monoclinic Au5Mn3 in C2/m, #12 was studied in r²SCAN, where its E_f equals -0.26 eV/atom.
Within r²SCAN, Ti4C3N in R-3m is found to have an E_f of -1.25 eV/atom.